DFT results

Compound  Space group  Case  Theory  Remark  Result
HfSiO4  I41/amd  N on O's site, net spin 1 μB at charge +4 and 2 μB at charge +3  HSE06  it has rearranged away from the named sites; the same atoms are lower as another defect; one charge is never the lowest (negative U); the spin is unsure; one vibration describes it poorly; such values missed their lab check  effective phonon energy (charge +4, along the +4/+3 configuration coordinate) 61 meV; Huang Rhys factor (charge +3, from the geometry of charge +4) 7.3; effective phonon energy (charge +3, along the +4/+3 configuration coordinate) 53 meV; emission width at 0 K (electron capture at charge +4) 0.42 eV
monoclinic HfO2  -  (Nb_Hf + Si_Hf) complex, total magnetization (μB): 1 for q = +2, 0 for q = +1  r²SCAN  the same atoms are lower as another defect; one charge would lose its carrier to a band; such values missed their lab check  effective phonon energy (charge +2, along the +2/+1 configuration coordinate) 25 meV; relaxation energy (charge +1, from the geometry of charge +2) 1.22 eV; Huang Rhys factor (charge +1, from the geometry of charge +2) 34; effective phonon energy (charge +1, along the +2/+1 configuration coordinate) 31 meV; emission width at 0 K (electron capture at charge +2) 0.57 eV
zinc-blende GaAs  F-43m  C on As's site next to a vacancy of As, net spin 1 μB at charge +1 and 0 μB at charge 0  HISS  one charge is never the lowest (negative U); one vibration describes it poorly; such values missed their lab check  effective phonon energy (charge +1, along the +1/0 configuration coordinate) 10 meV; Huang Rhys factor (charge 0, from the geometry of charge +1) 55; effective phonon energy (charge 0, along the +1/0 configuration coordinate) 12 meV; emission width at 0 K (electron capture at charge +1) 0.13 eV
ZnO  -  point defect Te_O, spin state with total moment 0 μB for defect charge +4 and 1 μB for defect charge +3, metastable form of the defect at charge +3  r²SCAN  the same atoms are lower as another defect; one charge is never the lowest (negative U); an unsure charge correction; one vibration describes it poorly; one charge would lose its carrier to a band; such values missed their lab check  effective phonon energy (charge +4, along the +4/+3 configuration coordinate) 34 meV; Huang Rhys factor (charge +3, from the geometry of charge +4) 42; effective phonon energy (charge +3, along the +4/+3 configuration coordinate) 25 meV; emission width at 0 K (electron capture at charge +4) 0.33 eV
alpha-Al2O3  -  (C_Al + V_O) complex, spin state with total moment 1 μB for defect charge -2 and 0 μB for defect charge -3, metastable form of the defect at charge -2  DD-r²SCAN  it has rearranged away from the named sites; the same atoms are lower as another defect; one charge is never the lowest (negative U); a lower electronic state was found; one vibration describes it poorly; such values missed their lab check  effective phonon energy (charge -2, along the -2/-3 configuration coordinate) 36 meV; Huang Rhys factor (charge -3, from the geometry of charge -2) 100; effective phonon energy (charge -3, along the -2/-3 configuration coordinate) 49 meV; emission width at 0 K (electron capture at charge -2) 0.64 eV
α-quartz SiO2  P3221  (C_Si + V_O) complex, spin state with total moment 1 μB for defect charge +1 and 0 μB for defect charge 0, metastable form of the defect at charge 0  r²SCAN  one charge is never the lowest (negative U); one vibration describes it poorly; such values missed their lab check  effective phonon energy (charge +1, along the +1/0 configuration coordinate) 21 meV; Huang Rhys factor (charge 0, from the geometry of charge +1) 75; effective phonon energy (charge 0, along the +1/0 configuration coordinate) 34 meV; emission width at 0 K (electron capture at charge +1) 0.51 eV
InGaZnO4  P2/m  vacancy of In next to interstitial H, with its cations ordered, on the In site with 6 O neighbours at a mean 2.19 Å, net spin 2 μB at charge +2 and 1 μB at charge +1  HISS  the same atoms are lower as another defect; one vibration describes it poorly; such values missed their lab check  effective phonon energy (charge +2, along the +2/+1 configuration coordinate) 16 meV; Huang Rhys factor (charge +1, from the geometry of charge +2) 78; effective phonon energy (charge +1, along the +2/+1 configuration coordinate) 26 meV; emission width at 0 K (electron capture at charge +2) 0.36 eV
ordered Hf0.5Zr0.5O2  Pc  (Y_Zr + V_O) complex, on the O sublattice with 1 Hf and 2 Zr neighbours, average bond length 2.11 Å, total magnetization 1 μB for q = +2 and 0 μB for q = +1  DD-r²SCAN  such values missed their lab check  effective phonon energy (charge +2, along the +2/+1 configuration coordinate) 28 meV; relaxation energy (charge +1, from the geometry of charge +2) 1.42 eV; Huang Rhys factor (charge +1, from the geometry of charge +2) 40; effective phonon energy (charge +1, along the +2/+1 configuration coordinate) 31 meV; emission width at 0 K (electron capture at charge +2) 0.58 eV